Computed values

crystal	space group	system	method	remark	result
AuH<sub>4</sub>WNTe<sub>4</sub>	I-4	-	r2SCAN+D3(BJ)	-	directionally averaged hole effective mass (harmonic mean) 0.885 m_0
Np<sub>3</sub>Se<sub>4</sub>	I-43d	+1.2% uniaxial strain parallel to [001]	MACE-MPA-0 (machine-learned potential)	-	total energy per atom referenced to zero strain 1.360 meV atom⁻¹; uniaxial normal stress (compression negative) 1.522 GPa
Li<sub>2</sub>RuO<sub>3</sub>	C2/m	ordered, space group C2, 50% unlike pairs	RPA@r2SCAN	-	ΔH<sub>f</sub> -1.63 eV per atom
PdCu<sub>2</sub>Zn<sub>2</sub>	R-3m	-	HSE03	-	computed bandgap energy 0.00 eV
CdRuGa	Cmcm	-	mBEEF	-	computed bandgap energy 0.00 eV
Ba<sub>5</sub>Al<sub>6</sub>	P-6m2	-	PET-OMat-S (machine-learned potential)	-	B<sub>0</sub> 26 GPa
ordered GeS<sub>1.5</sub>Se<sub>0.5</sub>	Pm	-	HSE06+D3(BJ)	-	computed minimum direct band gap 1.072 eV
C	C2/m	+0.5% uniaxial strain parallel to [100]	MACE-MPA-0 (machine-learned potential)	-	total energy per atom referenced to zero strain 0.547 meV atom⁻¹; uniaxial normal stress (compression negative) 5.683 GPa
Hg<sub>2</sub>ZnS<sub>3</sub>	P-3m1	-	r2SCAN	-	ΔH<sub>f</sub> -0.25 eV per atom
CoIr	P3m1	-	MACE-MPA-0 (machine-learned potential)	-	mean atomic volume 13.0 Å3/atom
MoPt<sub>3</sub>Se<sub>8</sub>	C2/m	-	HSE06	doubtful: the average over energy may be far from the value at the Fermi level itself, and can even change the other way	near-Fermi-level density of states (DOS, window half-width ≈ 0.4 eV) 0.217 states/eV per atom
Ti<sub>5</sub>Cu<sub>4</sub>Al	P4/mmm	-	MACE-MPA-0 (machine-learned potential)	-	lowest Γ-point phonon frequency excluding acoustic modes (imaginary reported as negative) 63.06 1/cm